Simulation summary

Compound & Symmetry & System & Theory & Remark & Result \\
\hline
YPdGe2 & C2/m & - & DFT (r2SCAN) & - & density of states within about 0.4 eV of the Fermi level 0.322 states/eV per atom \\
FeMnB2 & I41md & - & DFT (r2SCAN) & - & density of states within about 0.4 eV of the Fermi level 0.383 states/eV per atom; spin polarisation near the Fermi level -26.29 %; largest spin moment on one atom 2.329 μB \\
Zr2Ta2MoC5 & C2/m & - & DFT (r2SCAN) & - & density of states within about 0.4 eV of the Fermi level 0.274 states/eV per atom \\
CsYbCoS3 & Cmcm & neutral Yb interstitial, 36-atom cell & EV93 & doubtful; 4f moments left out & density of states within about 0.4 eV of the Fermi level 0.445 states/eV per atom; spin polarisation near the Fermi level -22.07 %; net spin moment of the cell 11.93 μB; largest spin moment on one atom 2.347 μB \\
In3AlLa4O4 & I4mm & - & DFT (r2SCAN) & - & density of states within about 0.4 eV of the Fermi level 0.411 states/eV per atom; energy of mixing from LaInO and LaAlO in the P4/nmm structure 2.307 meV/atom \\
HfZrInAl & P4mm & - & hybrid DFT (HSE06) & - & density of states within about 0.4 eV of the Fermi level 0.530 states/eV per atom \\
Ni4Pt3Co2Mn3 & P4mm & - & vdW-DF & - & density of states within about 0.4 eV of the Fermi level 1.221 states/eV per atom; spin polarisation near the Fermi level -10.23 %; largest spin moment on one atom 3.448 μB \\
Cu4Ni3 & R3m & - & r2SCAN+rVV10 & - & density of states within about 0.4 eV of the Fermi level 0.711 states/eV per atom; spin polarisation near the Fermi level -52.14 %; largest spin moment on one atom 0.727 μB \\
A15 PtNb3 & - & Pt-site Si (Si_Pt), 1/8 substitution & vdW-DF-cx & - & density of states within about 0.4 eV of the Fermi level 0.980 states/eV per atom \\
Ca2Pd3AuSi4 & P-4m2 & neutral Pd vacancy (site 3 of 3), 40-atom cell & WC & - & density of states within about 0.4 eV of the Fermi level 0.470 states/eV per atom \\
LuB12 & Fm-3m & - & DFT (LDA) & - & density of states within about 0.4 eV of the Fermi level 0.075 states/eV per atom \\
Pt3CoSe8 & R-3m & - & DFT (LDA) & - & density of states within about 0.4 eV of the Fermi level 0.409 states/eV per atom \\
GaPdMg & I4mm & neutral Mg on the Ga site (Mg_Ga), 27-atom host supercell & DFT-PBEsol & - & density of states within about 0.4 eV of the Fermi level 0.304 states/eV per atom \\
IrSr3LiO6 & R-3c & - & DFT (r2SCAN) & - & density of states within about 0.4 eV of the Fermi level 0.311 states/eV per atom; spin polarisation near the Fermi level -94.35 %; largest spin moment on one atom 0.957 μB \\
CoNi2CuAl4 & R-3m & neutral Al-on-Ni antisite, 32-atom cell & hybrid DFT (HSE06) & - & density of states within about 0.4 eV of the Fermi level 0.289 states/eV per atom \\
Ga3AuNi4 & P4/mmm & neutral Au on the Ga site (Au_Ga) (site 1 of 3), 32-atom host supercell & hybrid DFT (HSE06) & - & density of states within about 0.4 eV of the Fermi level 0.341 states/eV per atom \\
MnFe2Si & Fm-3m & Pd substituting for Si, 1 in 8 & DFT-PBEsol & - & density of states within about 0.4 eV of the Fermi level 0.933 states/eV per atom; spin polarisation near the Fermi level 67.28 %; net spin moment of the cell 20.47 μB; largest spin moment on one atom 2.387 μB \\
Cu4Zn8Sn & C2/m & Cd substituting for Zn (14-fold site), 1 in 16 & DFT (LDA) & - & density of states within about 0.4 eV of the Fermi level 0.287 states/eV per atom \\
In4ScY3 & P4/mmm & neutral In vacancy (V_In) (8-fold site), 32-atom host supercell & hybrid DFT (HSE06) & - & density of states within about 0.4 eV of the Fermi level 0.493 states/eV per atom \\
Magnéli phase Ti6O11 & - & Ti-site Bi (Bi_Ti) (site 5 of 6), 1/12 substitution & hybrid DFT (HSE06) & - & density of states within about 0.4 eV of the Fermi level 0.117 states/eV per atom; spin polarisation near the Fermi level 57.58 %; net spin moment of the cell 3 μB; largest spin moment on one atom 0.648 μB \\
IrYAsO & P4/nmm & - & HSE03 & - & density of states within about 0.4 eV of the Fermi level 0.251 states/eV per atom \\
RuMn4W & F-43m & W-site Hf (Hf_W), 1/4 substitution & MS1 & doubtful: the average over energy may be far from the value at the Fermi level itself, and can even change the other way & density of states within about 0.4 eV of the Fermi level 1.003 states/eV per atom \\
AgSbH5F & I4mm & - & DFT-PBEsol & - & density of states within about 0.4 eV of the Fermi level 0.087 states/eV per atom \\
In4Ni & R-3m & In-site Mg (Mg_In) (12-fold site), 1/28 substitution & DFT (LDA) & doubtful: the cells may differ in a second way, such as a distortion that only some of them made, so their differences needn't come from the stated change & density of states within about 0.4 eV of the Fermi level 0.454 states/eV per atom \\
CrVTi4N6 & C2/m & - & DFT (LDA) & doubtful & density of states within about 0.4 eV of the Fermi level 0.561 states/eV per atom; spin polarisation near the Fermi level 3.70 %; largest spin moment on one atom 1.986 μB \\
VMo2WS8 & P3m1 & - & DFT (LDA) & - & density of states within about 0.4 eV of the Fermi level 0.221 states/eV per atom; largest spin moment on one atom 0.001 μB \\
Pd7Pt3 & P-1 & Pd-site In (In_Pd) (site 1 of 4), 1/21 substitution & hybrid DFT (HSE06) & - & density of states within about 0.4 eV of the Fermi level 1.022 states/eV per atom \\
Mn3As & P21/m & Pb substituting for As, 1 in 8 & r2SCAN+rVV10 & doubtful: the run may have ended in a false, metastable or unconverged electronic or spin state & density of states within about 0.4 eV of the Fermi level 0.560 states/eV per atom; spin polarisation near the Fermi level -44.99 %; net spin moment of the cell 26.67 μB \\
TaHf2Se3Te3 & P3m1 & neutral Hf vacancy (V_Hf) (next to 6 Te), 36-atom host supercell & TM & - & density of states within about 0.4 eV of the Fermi level 0.462 states/eV per atom \\
Mo2TiWTe8 & P-6m2 & Te-site I (I_Te) (site 1 of 4), 1/24 substitution & DFT (LDA) & - & density of states within about 0.4 eV of the Fermi level 0.404 states/eV per atom \\
Nb & Im-3m & substitutional Ce dopant (Ce_Nb), 1/32 substitution & r2SCAN+SOC & - & density of states within about 0.4 eV of the Fermi level 1.352 states/eV per atom \\
ZrCu2Te3 & C2/m & Te-site Br (Br_Te) (next to 2 Cu and 2 Zr), 1/12 substitution & DFT-PBEsol & doubtful: it relaxed to a cell whose proportions differ from the given one's by over 8% & density of states within about 0.4 eV of the Fermi level 0.261 states/eV per atom \\